Within DFT-LDA, SrH4O2Cl2 [C2/m] is found to have a max. Γ phonon freq. (computed cell) of 3354 cm⁻¹.

CsPbBr2Cl [Cmc21] was studied in HSE, where its max. Γ phonon freq. (computed cell) equals 154.4 cm⁻¹ and its mixing enthalpy with respect to Cmcm CsPbBr3 and Cmcm CsPbCl3 equals 6.202 meV/atom.

CsRbAs2H2 [Cm] was studied in r²SCAN, where its max. Γ phonon freq. (computed cell) equals 2035 cm⁻¹ and its mixing enthalpy with respect to C2/m CsAsH and C2/m RbAsH equals 5.367 meV/atom.

Within rVV10, Ge4As3PSe4 [P1] is found to have a max. Γ phonon freq. (computed cell) of 310.2 cm⁻¹ and a mixing enthalpy with respect to C2/m GeAsSe and C2/m GePSe of 3.167 meV/atom.

Within PET-OMAD-S (machine-learned potential), Ca2MgIn3Zn6 [I4mm] is found to have a max. Γ phonon freq. (computed cell) of 211.8 cm⁻¹.

Within r²SCAN, Mo2WB6 [R-3m] (remark: doubtful: the cells may differ in a second way, such as a distortion that only some of them made, so their differences needn't come from the stated change) is found to have a max. Γ phonon freq. (computed cell) of 899.1 cm⁻¹.

Within PET-OMAD-S (machine-learned potential), BaPdZnSi [R3m] is found to have a max. Γ phonon freq. (computed cell) of 321.6 cm⁻¹.

Within r²SCAN, Ca4ClF7 [Pm] is found to have a max. Γ phonon freq. (computed cell) of 422.9 cm⁻¹.

Within GGA-PBEsol, rhombohedral iron trifluoride (remark: not the ground state) is found to have a max. Γ phonon freq. (computed cell) of 615.6 cm⁻¹ and a maximum site-projected spin moment of 4.091 Bohr magnetons. Measurements on FeF3 (R-3c) find an ordered moment of 4.45 μB (rhombohedral, for Fe, neutron diffraction).

InBrCl2 [P1] was studied in rVV10, where its max. Γ phonon freq. (computed cell) equals 257.7 cm⁻¹ and its mixing enthalpy with respect to C2/m InCl3 and C2/m InBr3 equals 2.282 meV/atom.

Within r2SCAN+D3(BJ), Tl3InH4S4 [P1] is found to have a max. Γ phonon freq. (computed cell) of 4350 cm⁻¹.

Within GGA-PBEsol, InGaPAs [Pmn21] is found to have a max. Γ phonon freq. (computed cell) of 352.5 cm⁻¹.

Within GGA-PBEsol, TlBiO4 [Cmmm] (remark: doubtful: a reported test of magnetic order or of stability may not show what is said of it) is found to have a max. Γ phonon freq. (computed cell) of 596.8 cm⁻¹.

AuCdGaTe3 [P1] was studied in r²SCAN, where its max. Γ phonon freq. (computed cell) equals 213.6 cm⁻¹.

Within r²SCAN, Cs2Ac2Se3S [Pm] is found to have a max. Γ phonon freq. (computed cell) of 194.2 cm⁻¹ and a mixing enthalpy with respect to R-3m CsAcS2 and R-3m CsAcSe2 of 3.159 meV/atom.

MgCd3SeS3 [Amm2] was studied in HSE, where its max. Γ phonon freq. (computed cell) equals 305.0 cm⁻¹.